First-principles data

WC run on TaNbC in P3m1, neutral Ta vacancy (V_Ta), 27-atom supercell, referenced to the pure elements (remark: doubtful: it includes the strain energy of another functional's geometry) finished: defect formation enthalpy ΔHf = 5.39 eV
PBE+D4 run on InGaSe2 in R3m, neutral interstitial H (H_i), 28-atom supercell, referenced to the pure elements (remark: doubtful: it includes the strain energy of another functional's geometry) finished: defect formation enthalpy ΔHf = 1.37 eV
DFT (PBE) run on Ge5Si in P63mc, neutral Ge vacancy (V_Ge) (site 2 of 5), supercell size: 36 atoms, chemical potential limit: Ge-rich (remark: doubtful) finished: defect formation enthalpy ΔHf = 2.17 eV
vdW-DF-C09 run on LaY3P4 in I4/mmm, neutral Y vacancy (V_Y) (site 2 of 2), 32-atom supercell, referenced to the pure elements (remark: doubtful: it includes the strain energy of another functional's geometry) finished: defect formation enthalpy ΔHf = 7.49 eV